Computed values

According to r²SCAN, a neutral Sc-on-Y antisite in YSc2Pd4In (R-3m) (32-atom cell) has an avg. 1NN radial relaxation around the defect (+ outward, − inward) of -0.100 Å and a maximum host-atom displacement of 0.116 Å.

At the r²SCAN level, v_Ti (q = 0) in TiTaCr₄ (F4̄3m) (24-atom cell) shows an avg. 1NN radial relaxation around the defect (+ outward, − inward) of -0.020 Å and a maximum host-atom displacement of 0.030 Å.

According to r²SCAN, v_Si (q = 0) (next to 2 Ge, 1 Si and 1 Sn) in Sn₃Ge₄Si₅ (P1) (24-atom cell) has an avg. 1NN radial relaxation around the defect (+ outward, − inward) of -0.367 Å and a maximum host-atom displacement of 1.314 Å.

At the r²SCAN level, a neutral Ge-on-Si antisite (next to 2 C) in Si4C3Ge (Pmc21) (32-atom cell) shows an avg. 1NN radial relaxation around the defect (+ outward, − inward) of 0.066 Å and a maximum host-atom displacement of 0.068 Å.

At the r²SCAN level, v_Zn (q = 0) (next to 1 Se and 3 Te) in Cd₅Zn₂Se₃Te₄ (R3m) (42-atom cell) shows an avg. 1NN radial relaxation around the defect (+ outward, − inward) of -0.085 Å and a maximum host-atom displacement of 0.178 Å.

At the r²SCAN level, Hf_Ti (q = 0) (site 1 of 4) in ordered Hf₀.₅Ti₄.₅Ge₃ (P312) (32-atom cell) shows an avg. 1NN radial relaxation around the defect (+ outward, − inward) of 0.015 Å and a maximum host-atom displacement of 0.071 Å.

At the r²SCAN level, v_P (q = 0) (site 2 of 2) in Sr₄P₂ClBr (P2/m) (32-atom cell) shows an avg. 1NN radial relaxation around the defect (+ outward, − inward) of 0.055 Å and a maximum host-atom displacement of 0.059 Å.

According to r²SCAN, v_S (q = 0) in HgS (P4₂/mnm) (32-atom cell) has an avg. 1NN radial relaxation around the defect (+ outward, − inward) of -0.130 Å and a maximum host-atom displacement of 0.774 Å.

At the r²SCAN level, v_Se (q = 0) (next to 4 Pb and 2 Sn) in PbSnSeTe (Pmm2) (32-atom cell) shows an avg. 1NN radial relaxation around the defect (+ outward, − inward) of -0.106 Å and a maximum host-atom displacement of 0.557 Å.

At the r²SCAN level, a neutral B vacancy (site 2 of 2) in Al3B2P5 (R3m) (30-atom cell) shows an avg. 1NN radial relaxation around the defect (+ outward, − inward) of 0.168 Å and a maximum host-atom displacement of 0.434 Å.

According to r²SCAN, v_Sn (q = 0) (next to 4 Si) in ordered Si₀.₅Ge₀.₂₅Sn₀.₂₅ (P3m1) (36-atom cell) has an avg. 1NN radial relaxation around the defect (+ outward, − inward) of -0.678 Å and a maximum host-atom displacement of 0.727 Å.

At the r²SCAN level, a neutral Ga-on-B antisite in Ga4BAs5 (R3m) (70-atom cell) shows an avg. 1NN radial relaxation around the defect (+ outward, − inward) of 0.252 Å and a maximum host-atom displacement of 0.255 Å.

At the r²SCAN level, a neutral N vacancy (site 2 of 5) in Ta3W5C3N5 (Pm) (32-atom cell) shows an avg. 1NN radial relaxation around the defect (+ outward, − inward) of -0.146 Å and a maximum host-atom displacement of 0.536 Å.

At the r²SCAN level, Ga_Rh (q = 0) in Ir₂RhGa₄ (I4/mmm) (28-atom cell) shows an avg. 1NN radial relaxation around the defect (+ outward, − inward) of 0.038 Å and a maximum host-atom displacement of 0.069 Å.

According to r²SCAN, v_Ti (q = 0) (14-fold site) in ScTi₄Rh₅ (P4/mmm) (40-atom cell) has an avg. 1NN radial relaxation around the defect (+ outward, − inward) of -0.045 Å and a maximum host-atom displacement of 0.150 Å.

At the r²SCAN level, v_Ta (q = 0) (site 1 of 2) in ordered Ta₀.₇₅Nb₀.₂₅W (Pmmm) (32-atom cell) shows an avg. 1NN radial relaxation around the defect (+ outward, − inward) of -0.069 Å and a maximum host-atom displacement of 0.072 Å.